{"formula": "cubic KTl2Bi", "sg": "Fm-3m", "xc": "DFT (PBE)", "V/N [Å3/atom]": 34.2}
{"formula": "tetragonal LiLaO", "sg": "P4/nmm", "xc": "vdW-DF3-opt2", "V/N [Å3/atom]": 17.3}